DFT results

At the r2SCAN meta-GGA level, Sc2InAlGaN5 (space group Imm2) shows an electron effective mass of 0.49 m_e.
According to GLLB-SC, a 2D sheet of ordered Sn0.5Ge0.5Se (space group P21/m, no. 11) (thickness of 2 layers) has an electron effective mass of 0.21 m_e.
At the GGA-PBEsol level, Li3SbSe3 (space group R-3) shows an electron effective mass of 0.55 m_e.
At the PBE+D3(BJ) level, a sheet of β-GaS (space group P63/mmc) (1 layer) (remark: doubtful) shows an electron effective mass of 0.54 m_e.
According to GGA-PBEsol, ScInSi2O7 (space group C2, no. 5) has an electron effective mass of 0.52 m_e.
At the LAK level, MgZn3Cl8 (space group P1) shows an electron effective mass of 0.45 m_e.
At the r2SCAN+D4 level, CuAg3Br4 (space group P-43m, no. 215) shows an electron effective mass of 0.21 m_e.
At the PBE+D3(BJ) level, a 2D sheet of HfSSe (space group C2/m, no. 12) (thickness of 5 layers) (remark: doubtful) shows an electron effective mass of 0.33 m_e.
At the rVV10 level, 2H-WTe2 (space group P63/mmc, no. 194) shows an electron effective mass of 0.45 m_e.
According to r2SCAN meta-GGA, a 2D sheet of 1T-HfS2 (1-layer) has an electron effective mass of 0.43 m_e.
At the PBE+D3 level, a 2D sheet of InGaSSe (space group P3m1, no. 156) (1-layer) shows an electron effective mass of 0.21 m_e.
According to rev-vdW-DF2, Cr2F3Cl3 (space group R3) has an electron effective mass of 4.29 m_e.
According to rSCAN, SnPtS4 (space group C2/m, no. 12) has an electron effective mass of 0.40 m_e.
According to GGA-PBEsol, alpha-Li3N (remark: doubtful) has an electron effective mass of 0.31 m_e.
At the rev-vdW-DF2 level, ordered Hf0.5Zr0.5Cl4 (space group P2, no. 3) (remark: doubtful) shows an electron effective mass of 5.83 m_e.
At the PBE+D3(BJ) level, InGaSe2 (space group P-3m1) shows an electron effective mass of 0.08 m_e.